Computed values

DyMn2O6 [P-31m] was studied in r2SCAN (remark: not the ground state), where its calculated E_gap equals 0.00 eV.
Within LDA, LaY2Cd [P4/mmm, No. 123] is found to have an enthalpy of formation of -0.18 eV per atom.
La3ZnCd2 [P4/mmm, No. 123] was studied in PBEsol, where its lowest optical phonon frequency at Γ (imaginary shown as negative) equals 59.89 1/cm.
NiGa2S4 [C2/m] (-3% uniaxial strain along [010]) was studied in r2SCAN+rVV10, where its V/N equals 19.1 Å3/atom.
GaB4N4Sb [Imm2, No. 44] was studied in PBEsol, where its DOS near EF (about ±0.2 eV) equals 0.133 states/eV per atom.
Within mBEEF, Zr2NiIn [P4/mmm] is found to have a calculated E_gap of 0.00 eV.
Within HSE06, Ir2CuTa [Fm-3m, No. 225] is found to have a lowest optical phonon frequency at Γ (imaginary shown as negative) of 163.0 1/cm.
Within HSE06, WTiNb2C4 [Pmm2] (on the lattice of WTiMo2C4) is found to have a DOS near EF (about ±0.2 eV) of 0.335 states/eV per atom.
Within PBEsol, Co2NiSi3P6 [C2, No. 5] (-1.2% biaxial strain in the (010) plane) is found to have a lowest optical phonon frequency at Γ (imaginary shown as negative) of 53.22 1/cm.
Within GAM, Ag2ZnPbO4 [I-4, No. 82] (remark: doubtful: it relaxed to a cell whose proportions differ from the given one's by over 8%) is found to have a V/N of 17.1 Å3/atom.
KBa2BiO5 [Immm, No. 71] (-3% biaxial strain in the (010) plane) was studied in PBEsol, where its lowest optical phonon frequency at Γ (imaginary shown as negative) equals -52.77 1/cm, its mean clamped-ion dielectric constant equals 4.279 and its long-wavelength refractive index n∞ averaged over polarisation directions equals 2.068.
Mg4TeSe3 [Pm-3m, No. 221] was studied in HSEsol+SOC, where its calculated direct gap Eg,dir equals 1.780 eV.
SrPd4O8 [R-3m, No. 166] was studied in HSE06, where its DOS near EF (about ±0.4 eV) equals 0.576 states/eV per atom.
Within PBEsol, SrNiMn2 [R3m, No. 160] (remark: not the ground state) is found to have a magnetic moment per atom of 1.44 μB per atom.
SrBO3 [P1, No. 1] was studied in MACE-MPA-0 (machine-learned potential), where its enthalpy of formation equals -2.56 eV per atom.
Within PBEsol, Sr2K2AsPO8 [Amm2] is found to have a θD^el of 406.1 K.